Simulation summary

crystal & space group & case & method & remark & core-hole screening contribution to the Be 1s binding-energy shift with respect to substitutional Be_Al with charge -1 [eV] \\
\hline
zinc-blende AlAs & F$\bar{4}$3m & (Be$_\text{Al}$–Va$_\text{As}$) defect complex, charge +2, atom: Be with 3 As at 2.21 Å, part of the defect & r²SCAN ΔSCF & such values missed their lab check, which had only other elements; one k-point can split like atoms by about 0.3 eV; functionals differ on Be's initial-state shifts; less sure, as charge may have moved towards the hole & 0.23 \\